First-principles data

When AlSi5B23 (#8) is calculated with r2SCAN+rVV10, the density ρ is 2.46 g/cm³, the ΔE vs. competing phases is 27 meV atom⁻¹ and the cohesive energy of the solid is 5.97 eV atom⁻¹.
When Hf2V5Ni3 (#51) is calculated with r2SCAN, the density ρ is 9.28 g/cm³, the ΔE vs. competing phases is 50 meV atom⁻¹, the cohesive energy of the solid is 5.22 eV atom⁻¹ and the electronic DOS g(EF) is 0.79 per eV per atom.
We ran r2SCAN on Be4SiN4 (#215) and found that its density ρ is 3.06 g/cm³, its ΔE vs. competing phases is 129 meV atom⁻¹ and its cohesive energy of the solid is 5.51 eV atom⁻¹.
When MgSiO3 (#12) is calculated with r2SCAN, the density ρ is 3.37 g/cm³, the ΔE vs. competing phases is 75 meV atom⁻¹ and the cohesive energy of the solid is 5.97 eV atom⁻¹. In experiments on MgSiO3 (enstatite, Pbca), the density is 3.2 g/cm³ (298 K).
When BaSb2O6 (#162) is calculated with r2SCAN+rVV10, the density ρ is 5.63 g/cm³, the ΔE vs. competing phases is -132 meV atom⁻¹ and the cohesive energy of the solid is 4.90 eV atom⁻¹.
We ran r2SCAN+rVV10 on PdGeSb2S6 (#166) and found that its density ρ is 4.84 g/cm³, its ΔE vs. competing phases is 177 meV atom⁻¹, its cohesive energy of the solid is 3.45 eV atom⁻¹ and its electronic DOS g(EF) is 0.04 per eV per atom.
When Rh5As4P (#14) is calculated with r2SCAN+rVV10, the density ρ is 8.12 g/cm³, the ΔE vs. competing phases is 291 meV atom⁻¹, the cohesive energy of the solid is 4.84 eV atom⁻¹ and the electronic DOS g(EF) is 0.32 per eV per atom.
We ran r2SCAN on ScNiAl2 (#63) and found that its density ρ is 4.16 g/cm³, its ΔE vs. competing phases is -51 meV atom⁻¹, its cohesive energy of the solid is 4.65 eV atom⁻¹ and its electronic DOS g(EF) is 0.40 per eV per atom.
We ran r2SCAN on CaGa2O4 (#227) and found that its density ρ is 4.93 g/cm³ and its cohesive energy of the solid is 5.10 eV atom⁻¹.
When BaNiFe10TcO19 (#186) is calculated with r2SCAN, the density ρ is 5.56 g/cm³, the ΔE vs. competing phases is 3 meV atom⁻¹ and the cohesive energy of the solid is 5.32 eV atom⁻¹.
When NiSc2O4 (#227) is calculated with r2SCAN+U, the density ρ is 4.23 g/cm³ and the ΔE vs. competing phases is 143 meV atom⁻¹.
We ran r2SCAN on La3Mn2N6 (I4/mmm) and found that its density ρ is 6.75 g/cm³, its cohesive energy of the solid is 5.39 eV atom⁻¹ and its electronic DOS g(EF) is 0.35 per eV per atom.
When In6Si2O7 (#147) is calculated with r2SCAN, the density ρ is 4.89 g/cm³, the ΔE vs. competing phases is 105 meV atom⁻¹ and the cohesive energy of the solid is 4.63 eV atom⁻¹.
We ran r2SCAN+rVV10 on NaScGeS4 (#12) and found that its density ρ is 2.74 g/cm³, its ΔE vs. competing phases is 53 meV atom⁻¹ and its cohesive energy of the solid is 4.37 eV atom⁻¹.
When SrAlO2F (P63/mmc) is calculated with r2SCAN, the density ρ is 4.81 g/cm³, the ΔE vs. competing phases is 135 meV atom⁻¹ and the cohesive energy of the solid is 5.86 eV atom⁻¹.
We ran r2SCAN on ScIn3O6 (#191) and found that its density ρ is 6.30 g/cm³, its ΔE vs. competing phases is 209 meV atom⁻¹ and its cohesive energy of the solid is 4.97 eV atom⁻¹.
When AlNO4 (#5) is calculated with r2SCAN+rVV10, the density ρ is 2.54 g/cm³, the ΔE vs. competing phases is 90 meV atom⁻¹ and the cohesive energy of the solid is 4.76 eV atom⁻¹.
We ran r2SCAN on Li3ScNi2 (#143) and found that its density ρ is 3.26 g/cm³, its ΔE vs. competing phases is 80 meV atom⁻¹, its cohesive energy of the solid is 3.17 eV atom⁻¹ and its electronic DOS g(EF) is 0.52 per eV per atom.
When CuMgSnVO6 (P-1) is calculated with r2SCAN+U, the density ρ is 5.05 g/cm³.
We ran r2SCAN+rVV10 on BiSnTe (#164) and found that its density ρ is 7.36 g/cm³, its ΔE vs. competing phases is 41 meV atom⁻¹, its cohesive energy of the solid is 2.99 eV atom⁻¹ and its electronic DOS g(EF) is 0.04 per eV per atom.
When CaB2O4 (#56) is calculated with r2SCAN, the density ρ is 3.28 g/cm³ and the cohesive energy of the solid is 6.56 eV atom⁻¹. Experimentally, CaB2O4 (Pccn) has a density of 2.885 g/cm³ (II, high-pressure form).
We ran r2SCAN+rVV10 on AgSiTe2 (#7) and found that its density ρ is 5.49 g/cm³, its ΔE vs. competing phases is 14 meV atom⁻¹ and its cohesive energy of the solid is 3.33 eV atom⁻¹.
We ran r2SCAN on Pd6GeSb2 (#189) and found that its density ρ is 10.52 g/cm³, its ΔE vs. competing phases is 8 meV atom⁻¹, its cohesive energy of the solid is 4.19 eV atom⁻¹ and its electronic DOS g(EF) is 0.48 per eV per atom.
We ran r2SCAN on Zn2InN (#1) and found that its density ρ is 7.05 g/cm³, its ΔE vs. competing phases is 39 meV atom⁻¹, its cohesive energy of the solid is 2.54 eV atom⁻¹ and its electronic DOS g(EF) is 0.13 per eV per atom.
We ran r2SCAN+rVV10 on SnMoO5 (#14) and found that its density ρ is 5.82 g/cm³, its ΔE vs. competing phases is 39 meV atom⁻¹ and its cohesive energy of the solid is 5.38 eV atom⁻¹.
We ran r2SCAN+rVV10 on Mg5CBi2 (#119) and found that its density ρ is 5.18 g/cm³, its ΔE vs. competing phases is 68 meV atom⁻¹, its cohesive energy of the solid is 2.86 eV atom⁻¹ and its electronic DOS g(EF) is 0.11 per eV per atom.
We ran r2SCAN on Sr2YF7 (#2) and found that its density ρ is 4.58 g/cm³, its ΔE vs. competing phases is 20 meV atom⁻¹ and its cohesive energy of the solid is 5.72 eV atom⁻¹.
We ran r2SCAN+rVV10 on BiCu4O4 (#2) and found that its density ρ is 7.73 g/cm³, its ΔE vs. competing phases is 78 meV atom⁻¹, its cohesive energy of the solid is 4.14 eV atom⁻¹ and its electronic DOS g(EF) is 0.19 per eV per atom.
We ran r2SCAN on IrZn4 (#15) (no spin) and found that its density ρ is 10.95 g/cm³, its cohesive energy of the solid is 2.85 eV atom⁻¹ and its electronic DOS g(EF) is 0.333 per eV per atom.
We ran r2SCAN+U on Fe3MoO6 (#146) and found that its density ρ is 5.60 g/cm³ and its ΔE vs. competing phases is 33 meV atom⁻¹.
We ran r2SCAN+rVV10 on CrHfO5 (#24) and found that its density ρ is 4.91 g/cm³ and its cohesive energy of the solid is 6.00 eV atom⁻¹.
When Fe2O3 (#91) is calculated with r2SCAN+U, the density ρ is 4.85 g/cm³ and the ΔE vs. competing phases is 39 meV atom⁻¹. When Fe2O3 (hematite, R-3c) is measured, the density is 5.2 g/cm³ (298 K).